First-principles data

RPBE//rev-vdW-DF2 run on AlF3* on Ir(111) (remark: the same calculation in rev-vdW-DF2 missed its lab check) finished: adsorption energy E_ads (negative = bound) = -0.48 eV, formation energy E_f with respect to solid aluminum and gaseous HF and H2 = -3.99 eV
vdW-DF2 run on dicobalt hexacarbonyl tert-butylacetylene adsorbed on bare TiN(100), molecularly adsorbed at 0.56 per nm² (remark: the same calculation in r2SCAN+rVV10 missed its lab check; partly dissociated, with a bond stretched by over 18%) finished: adsorption energy (negative if bound) = -1.95 eV
r²SCAN+rVV10//rev-vdW-DF2 run on WBr5 adsorbed on W(110) (remark: the same calculation in rev-vdW-DF2 missed its lab check; some starts fell apart, so it may be short-lived) finished: adsorption energy E_ads (negative = bound) = -6.75 eV, formation energy E_f with respect to solid tungsten and gaseous HBr and H2 = -7.74 eV
optB88-vdW//rev-vdW-DF2 run on CH2CO adsorbed on Rh(211) (remark: the same calculation in rev-vdW-DF2 missed its lab check) finished: adsorption energy E_ads (negative = bound) = -1.99 eV, formation energy w.r.t. CH4(g) + H2O(g) + H2(g) = 1.79 eV
rev-vdW-DF2//r²SCAN+rVV10 run on RuO4 adsorbed on β-Si3N4(0001) with 6.0 F and 6.0 NH per nm², coverage 0.67 per nm², intact (remark: not checked against measurements; the gap nearly closes, so it's sensitive to the cell and method) finished: adsorption energy (negative if bound) = -0.31 eV
RPBE-D3//r²SCAN+rVV10 run on pyrrolidine adsorbed on hydroxylated α-Al2O3(0001), with 15.3 bridging OH per nm², coverage 0.73 per nm², intact (remark: not checked against measurements) finished: adsorption energy (negative if bound) = -0.71 eV
vdW-DF2 run on HNEt2 adsorbed on bare Mo(110), molecularly adsorbed at 0.89 per nm² (remark: the same calculation in r2SCAN+rVV10 missed its lab check) finished: adsorption energy (negative if bound) = -0.96 eV
ωB97M-V//r²SCAN+rVV10 run on NF3 on Si(111) whose top Si atoms each carry one H, molecularly adsorbed at 0.87 per nm² (remark: not checked against measurements; at best metastable, as a reacted form is lower in r2SCAN+rVV10) finished: adsorption energy (negative if bound) = -0.15 eV
RPA@PBEsol//r²SCAN+rVV10 run on HfCl4 adsorbed on fluorinated anatase TiO2(101), with 5.2 terminal F and 5.2 bridging F per nm², coverage 0.86 per nm², intact (remark: not checked against measurements) finished: adsorption energy (negative if bound) = -0.42 eV
rev-vdW-DF2 run on CH3Cl adsorbed on Ni/Si-terminated NiSi(010) (axes b < a < c) (remark: this method missed its lab check) finished: adsorption energy E_ads (negative = bound) = -0.38 eV, formation energy w.r.t. CH4(g) + HCl(g) + H2(g) = 0.47 eV
RPBE//rev-vdW-DF2 run on CH3CHO* on Co(0001) (remark: the same calculation in rev-vdW-DF2 missed its lab check) finished: adsorption energy E_ads (negative = bound) = 0.06 eV, formation energy w.r.t. CH4(g) + H2O(g) + H2(g) = 2.76 eV
HSE06-D3//r²SCAN+rVV10 run on H2O adsorbed on hydroxylated monoclinic HfO2(-111), with 2.3 terminal OH and 2.3 bridging OH per nm², coverage 0.76 per nm², intact (remark: not checked against measurements) finished: adsorption energy (negative if bound) = -1.31 eV